First-principles data

Calculations on the W_Ga defect in gallium antimonide (q = +1, 2 unpaired spins) with r2SCAN meta-GGA yield a separation between the tungsten atom and each of its 4 nearest antimony atoms of 2.66 angstrom and a stretching force constant between tungsten and each of its 4 nearest antimony atoms of 8.3 eV/Å².